{"formula": "MgCrF₆", "sg": "P312", "xc": "r2SCAN+U", "formation energy per atom [eV per atom]": -3.09}
{"formula": "Ac₃Nb₂N₅S₂", "sg": "I4/mmm", "xc": "r2SCAN meta-GGA", "conduction-band density-of-states effective mass [m_0]": 0.52, "conduction-band effective DOS at 300 K [per cm³]": 9.5e+18, "energy offset of the second conduction band from the first [eV]": 0.12, "hole effective mass [m_0]": 1.2, "hole density-of-states effective mass [m_0]": 2.7, "effective density of states for holes at T = 300 K [per cm³]": 1.1e+20}
{"formula": "Rb₂MnBrCl₅", "sg": "I4mm", "xc": "HSE06 hybrid DFT", "calculated bandgap energy [eV]": 1.78}
{"formula": "MgCdSe2", "sg": "Pc", "xc": "r2SCAN+rVV10", "Bader volume averaged over Mg sites [Å3]": 6.9, "Bader volume averaged over Cd sites [Å3]": 21.3, "Bader volume averaged over Se sites [Å3]": 37.9}
{"formula": "Hf₂PdSb", "sg": "P2₁/m", "case": "121Sb Mössbauer spectrum", "xc": "r2SCAN meta-GGA", "δ_IS (Sb, rel. to InSb) [mm/s]": 2.31, "signed quadrupole coupling constant (QCC) of Sb [mm/s]": -1.81, "EFG tensor eigenvalue V_zz for Sb [×10²¹ V/m²]": 4.12, "EFG asymmetry (Sb)": 0.93}
{"formula": "Ba₂Ti₃Se₈", "sg": "C2/m", "xc": "r2SCAN+rVV10", "conduction-band density-of-states effective mass [m_0]": 2.5, "conduction-band effective DOS at 300 K [per cm³]": 9.9e+19, "energy offset of the second conduction band from the first [eV]": 0.28, "hole effective mass [m_0]": 0.58, "hole density-of-states effective mass [m_0]": 1.6, "effective density of states for holes at T = 300 K [per cm³]": 5e+19}
{"formula": "(C₂H₆OS)(CH₂Cl₂)", "sg": "P1̄", "xc": "r2SCAN+rVV10", "conduction-band density-of-states effective mass [m_0]": 4.3, "conduction-band effective DOS at 300 K [per cm³]": 2.2e+20, "energy offset of the second conduction band from the first [eV]": 0.25, "hole effective mass [m_0]": 11, "hole density-of-states effective mass [m_0]": 11, "effective density of states for holes at T = 300 K [per cm³]": 9.7e+20}
{"formula": "WMo₅", "sg": "Cmmm", "xc": "r2SCAN meta-GGA", "second-order elastic constant C11 [GPa]": 506, "second-order elastic constant C12 [GPa]": 170, "second-order elastic constant C13 [GPa]": 168, "second-order elastic constant C22 [GPa]": 450, "second-order elastic constant C23 [GPa]": 223, "second-order elastic constant C33 [GPa]": 451}
{"formula": "Ba₈Ag₅Au", "sg": "I4̄", "xc": "r2SCAN meta-GGA", "product of resistivity and electron mean free path along the least favourable axis [×10⁻¹⁶ Ω m²]": 33.0}
{"formula": "Mn₅B₃", "sg": "I4/mcm", "xc": "r2SCAN meta-GGA", "small-sphere absorption in water over the 400–700 nm range [μm²/μm³]": 13, "small-sphere absorption in water over the 700–1350 nm range [μm²/μm³]": 4.0}
{"formula": "CaSiN2", "sg": "Cmce", "xc": "HSE06 hybrid DFT", "calculated bandgap energy [eV]": 3.42, "experimental value": "CaSiN2 (orthorhombic, Pbca): optical gap 4.16 eV (approximate value, diffuse reflection spectrum)"}
{"formula": "BaMgAg₃", "sg": "P6₃/mmc", "xc": "r2SCAN meta-GGA", "electronic DOS at the Fermi energy [per eV per atom]": 0.44}
{"formula": "K₂NaRhCl₆", "sg": "P3̄m1", "xc": "r2SCAN+rVV10", "Bader volume averaged over K sites [Å3]": 21.7, "Bader volume averaged over Na sites [Å3]": 8.6, "Bader volume averaged over Rh sites [Å3]": 13.1, "Bader volume averaged over Cl sites [Å3]": 30.7}
{"formula": "RbLaCdCl6", "sg": "P-31c", "xc": "r2SCAN+rVV10", "valence-band hole effective mass within the ab plane [m_0]": 17, "m*_h,∥c [m_0]": 25}
{"formula": "KPF₆ (potassium hexafluorophosphate)", "sg": "R3̄", "xc": "r2SCAN shifted to the HSE06 gap", "n(0)": 1.38, "ε_∞": 1.90, "RI at 589 nm": 1.38, "zero-frequency electronic birefringence Δn(0)": 0.007, "double refraction for 589 nm light": 0.007, "ν_d": 150}
{"formula": "CdI2-type cobalt(IV) oxide", "xc": "r2SCAN+U+rVV10", "in-plane electron effective mass m*_ab [m_0]": 2.9}